First-principles data

| Compound | Space group | Functional | Result |
|---|---|---|---|
| HfY3Sb5 | No. 193 | r2SCAN+rVV10 | nearest-neighbour bond length d(Hf–Sb) 2.92 Å; nearest-neighbour spacing d(Sb–Sb) 3.09 Å; nearest-neighbour bond length d(Y–Sb) 3.15 Å |
| GaAu2LaGe | No. 129 | DFT (r2SCAN) | nearest-neighbour bond length d(Au–Ge) 2.51 Å; nearest-neighbour bond length d(Au–Ga) 2.59 Å; nearest-neighbour bond length d(La–Ge) 3.33 Å |
| Na3Sc3SnSe8 | R-3m | r2SCAN+rVV10 | nearest-neighbour bond length d(Sc–Se) 2.71 Å; nearest-neighbour bond length d(Sn–Se) 2.72 Å; nearest-neighbour bond length d(Na–Se) 2.95 Å |
| Np2MnCs2Se6 | No. 12 | r2SCAN+rVV10 | nearest-neighbour bond length d(Mn–Se) 2.78 Å; nearest-neighbour bond length d(Np–Se) 2.83 Å; nearest-neighbour bond length d(Cs–Se) 3.58 Å |
| Fe14WSi | No. 65 | DFT (r2SCAN) | nearest-neighbour spacing d(Fe–Fe) 2.45 Å; nearest-neighbour bond length d(Fe–Si) 2.49 Å; nearest-neighbour bond length d(W–Fe) 2.49 Å |
| CrBa3N4 | No. 62 | DFT (r2SCAN) | nearest-neighbour bond length d(Cr–N) 1.73 Å; nearest-neighbour bond length d(Ba–N) 2.74 Å |
| Cs2TlBiO4 | I-4 | DFT (r2SCAN) | nearest-neighbour bond length d(Tl–O) 2.17 Å; nearest-neighbour bond length d(Bi–O) 2.20 Å; nearest-neighbour bond length d(Cs–O) 3.07 Å |
| Ir3Bi3O11 | No. 201 | DFT (r2SCAN) | nearest-neighbour bond length d(Ir–O) 1.97 Å; nearest-neighbour bond length d(Bi–O) 2.24 Å |
| CaHF3 | No. 64 | DFT (r2SCAN) | nearest-neighbour bond length d(H–F) 1.14 Å; nearest-neighbour bond length d(Ca–F) 2.26 Å |
| CoFe2 | No. 2 | DFT (r2SCAN) | nearest-neighbour bond length d(Fe–Co) 2.44 Å; nearest-neighbour spacing d(Fe–Fe) 2.46 Å |
| Pd3RhB2 | No. 12 | DFT (r2SCAN) | nearest-neighbour bond length d(Rh–B) 2.04 Å; nearest-neighbour bond length d(Pd–B) 2.14 Å |
| Na2H2P2O7 | No. 70 | DFT (r2SCAN) | nearest-neighbour bond length d(H–O) 1.19 Å; nearest-neighbour bond length d(P–O) 1.50 Å; nearest-neighbour bond length d(Na–O) 2.37 Å |
| Ni2Co5Fe | No. 139 | DFT (r2SCAN) | nearest-neighbour spacing d(Co–Co) 2.46 Å; nearest-neighbour bond length d(Fe–Co) 2.46 Å; nearest-neighbour spacing d(Ni–Ni) 2.46 Å |
| Cs2SrH4 | I4/mmm | r2SCAN+rVV10 | nearest-neighbour bond length d(Sr–H) 2.39 Å; nearest-neighbour bond length d(Cs–H) 3.04 Å |
| TiLiCl4 | No. 10 | r2SCAN+U+rVV10 | nearest-neighbour bond length d(Ti–Cl) 2.37 Å; nearest-neighbour bond length d(Li–Cl) 2.52 Å |
| Ga2Pd6B | No. 225 | DFT (r2SCAN) | nearest-neighbour bond length d(Pd–B) 2.04 Å; nearest-neighbour bond length d(Pd–Ga) 2.83 Å |